Calculations on C₂MnO₆Sr in P1̄, No. 2 with r²SCAN+U yield a computed minimum direct energy gap of 4.38 eV. With r²SCAN+D4, we obtain for GeP₃ (101̄4) in R3̄m, No. 166 a work function φ of 5.02 eV. With r²SCAN+rVV10, we obtain for Ag₂In₄Se₇ in C2, No. 5 a formation energy from the elements of -0.57 eV atom⁻¹. With DFT (r2SCAN), we obtain for As₁₀P₂Ru₄Th in Imm2, No. 44 a magnetic moment per atom of 0.00 μ_B/atom. With r²SCAN with independent particles and G0W0's gap, at long wavelengths, we obtain for cubic BAs in F-43m a long-wavelength birefringence in the independent-particle approximation of 0.000 and a static refractive index in the independent-particle approximation of 2.88. In experiments on it, the refractive index is 3.29 (zincblende, 298 K). Calculations on CrTaO4 in P2/m with r²SCAN+U yield a formation energy from the elements of -2.79 eV atom⁻¹. Calculations on BaGa₂Mg₂N₄ in C2/m, No. 12 (temperature: 300) with Boltzmann equation in PET-MAD, on a structure that the potential relaxed and DFT didn't yield an average κL at 300 K (MLIP, BTE) of 8.08 W m⁻¹ K⁻¹, a largest eigenvalue of the κl tensor at 300 K (MLIP + BTE) of 11.36 W m⁻¹ K⁻¹, a min. principal κL (300 K, BTE, MLIP) of 5.67 W m⁻¹ K⁻¹, a ratio of largest to smallest principal lattice thermal conductivity at 300 K from the phonon Boltzmann equation with a machine-learnt potential of 2.00, a mean phonon thermal conductivity κph at 300 K for isotopically pure material (Boltzmann transport, machine-learned force field) of 8.22 W m⁻¹ K⁻¹ and a mode-averaged relative phonon linewidth ⟨Γ/ω⟩ (MLFF + BTE, 300 K) of 1.50 %. With r²SCAN+U, we obtain for CaV2O5 in Pmmn (temperature: 300) a Γ_4ph/Γ_total of heat-carrying phonons at 300 K (r2SCAN+U, BTE) of 7.5 % and a mean free path at which the normalized cumulative κph reaches 0.5 at 300 K in r²SCAN+U BTE calculations of 13.6 nm. With r²SCAN+U, we obtain for Bi₂MnNiO₆ in C2/c, No. 15 an energy separation to the next conduction band at the CBM of 0.74 eV, a smallest energy separation to the next band among states near the valence band maximum of 0.00 eV, a hole effective mass in the lightest direction of 1.44 mₑ, a largest principal effective mass of holes of 4.98 mₑ, an energy separation between the VBM and the opposite-spin valence band edge of 0.08 eV and a splitting between the top two valence bands at the VBM of 0.24 eV. Calculations on CuO in P2/m with r²SCAN+U yield a magnetic moment per atom of 0.00 μ_B/atom. With HSEsol, we obtain for MgAl2Se4 in R-3m a computed bandgap energy of 2.05 eV. With Boltzmann equation in PET-MAD, on a structure that the potential relaxed and DFT didn't, we obtain for ordered K₀.₅Na₀.₅Al₂GeAs in P3̄m1, No. 164 (temperature: 300) an average κL at 300 K (MLIP, BTE) of 5.29 W m⁻¹ K⁻¹, a largest eigenvalue of the κl tensor at 300 K (MLIP + BTE) of 7.09 W m⁻¹ K⁻¹, a min. principal κL (300 K, BTE, MLIP) of 1.68 W m⁻¹ K⁻¹, a ratio of largest to smallest principal lattice thermal conductivity at 300 K from the phonon Boltzmann equation with a machine-learnt potential of 4.21, a mean phonon thermal conductivity κph at 300 K for isotopically pure material (Boltzmann transport, machine-learned force field) of 5.37 W m⁻¹ K⁻¹ and a mode-averaged relative phonon linewidth ⟨Γ/ω⟩ (MLFF + BTE, 300 K) of 1.58 %. Calculations on GeMgO₄Zn in P4₁22, No. 91 with hybrid DFT (HSE06) yield a magnetic moment per atom of 0.00 μ_B/atom. Calculations on Cu2Hg2Cd2In2SnS9 in P1 with r²SCAN+rVV10 yield a G-modulus of 18 GPa and a Young's modulus of 49 GPa. With r²SCAN+U, we obtain for Cu3TiTa3O11 in C2 a mean atomic volume of 11.6 Å^3/atom. Calculations on ordered SbTe₀.₅S₂.₅ in Cmcm, No. 63 with HSE06+D3 yield a formation energy from the elements of -0.03 eV atom⁻¹.